{"compound": "PbBi3", "space_group": "R-3m", "method": "r2SCAN+rVV10", "plasma frequency ωp along a [eV]": 10.05, "plasma frequency ωp along b [eV]": 10.05, "ωp (E ∥ c) [eV]": 10.14, "largest principal plasma frequency [eV]": 10.14}
{"compound": "Cu3 In1", "space_group": "No. 221", "method": "r2SCAN+rVV10", "plasma frequency ωp along a [eV]": 9.17, "plasma frequency ωp along b [eV]": 9.17, "ωp (E ∥ c) [eV]": 9.17, "largest principal plasma frequency [eV]": 9.17}
{"compound": "I1 Te2 W1", "space_group": "No. 59", "method": "r2SCAN+rVV10", "plasma frequency ωp along a [eV]": 3.30, "plasma frequency ωp along b [eV]": 0.59, "ωp (E ∥ c) [eV]": 5.59, "largest principal plasma frequency [eV]": 5.59}
{"compound": "S2 Sc4 Se3", "space_group": "No. 12", "method": "r2SCAN+rVV10", "plasma frequency ωp along a [eV]": 3.32, "plasma frequency ωp along b [eV]": 4.17, "ωp (E ∥ c) [eV]": 3.10, "largest principal plasma frequency [eV]": 4.17}
{"compound": "NaSn2S4", "space_group": "Fd-3m", "method": "r2SCAN+rVV10", "plasma frequency ωp along a [eV]": 2.88, "plasma frequency ωp along b [eV]": 2.88, "ωp (E ∥ c) [eV]": 2.88, "largest principal plasma frequency [eV]": 2.88}
{"compound": "S2 Sb1", "space_group": "No. 227", "method": "r2SCAN+rVV10", "plasma frequency ωp along a [eV]": 3.40, "plasma frequency ωp along b [eV]": 3.40, "ωp (E ∥ c) [eV]": 3.40, "largest principal plasma frequency [eV]": 3.40}
{"compound": "Bi1 Sc1 Te1", "space_group": "No. 129", "method": "r2SCAN+rVV10", "plasma frequency ωp along a [eV]": 5.76, "plasma frequency ωp along b [eV]": 5.76, "ωp (E ∥ c) [eV]": 1.85, "largest principal plasma frequency [eV]": 5.76}
{"compound": "As2 Sb1 Sn3", "space_group": "No. 164", "method": "r2SCAN+rVV10", "plasma frequency ωp along a [eV]": 7.77, "plasma frequency ωp along b [eV]": 7.77, "ωp (E ∥ c) [eV]": 8.01, "largest principal plasma frequency [eV]": 8.01}